Calculated properties

formula & symmetry & system & method & remark & result \\
\hline
TaSi2 & P6222 & B migration by the interstitial mechanism, at the highest saddle for diffusion within the (001) plane, B next to 2 Si and 1 Ta, host Si displaced off the lattice sites & r2SCAN meta-GGA & - & B Bader charge -1.57 e; volume of the B atom's Bader basin 11.7 Å³ \\
tantalum heminitride (Ta$_{2}$N) & No. 162 & B$_\text{i}$, other low-energy B position, neighbour shell 6 Ta/1 N, with host N displaced from ideal sites, 2.09 Å from the nearest ideal Ta site & r2SCAN meta-GGA & - & B Bader charge -1.65 e; volume of the B atom's Bader basin 10.5 Å³ \\
rock-salt magnesium monoxide & - & nearest-neighbor Al$_\text{Mg}$–B$_\text{Mg}$ pair, charge +2, atom: B with 3 O at 1.41 Å and 3 Mg at 2.44 to 2.45 Å, part of the defect & r2SCAN meta-GGA & - & ground-state Bader charge of B 2.34 e \\
CoSi2 & Fm-3m & cleavage through a sheet of B on Si sites in the (111) plane, fluorite-type structure, 2.05 B per nm² or 1 per 4 primitive cells of the plane, neutral cell, cut between atomic planes 1.53 Å apart, with Si outermost on both sides, with B on the relaxed surface after cleaving & r2SCAN meta-GGA & - & B Bader charge -0.40 e; nearest B–Co separation 2.092 angstrom; vertical position of B with respect to the outermost host atom (positive outward) -0.56 angstrom \\
zinc-blende boron nitride & - & nearest-neighbor Mg$_\text{B}$–V$_\text{N}$ pair, charge +2, atom: B with 3 N at 1.46 Å, 1.9 Å from the defect & r2SCAN meta-GGA & - & ground-state Bader charge of B 2.13 e; B Bader charge variation ΔQ with respect to the perfect lattice -0.06 e \\
B on Ti's site in amorphous TiSi & - & mean over sites & r2SCAN meta-GGA & a learned potential made the glass & q$_{Bader}$(B) -1.52 e; QTAIM atomic volume of B 14.3 Å³; B magnetic moment 0 μB; nearest-neighbor distance of B 2.08 angstrom \\
pentatitanium trisilicide (Ti$_{5}$Si$_{3}$) & No. 193 & B$_\text{i}$ migration, highest-energy TS for 3D migration, B coordination: 2 Si + 4 Ti & r2SCAN meta-GGA & - & B Bader charge -1.66 e; volume of the B atom's Bader basin 14.4 Å³ \\
MoN & Pnma & B migration by the interstitial mechanism, at rest B takes a site of N and pushes that atom out, at the highest saddle for diffusion within the (100) plane, B next to 1 N, host N displaced off the lattice sites & r2SCAN meta-GGA & - & B Bader charge 0.56 e; volume of the B atom's Bader basin 5.3 Å³ \\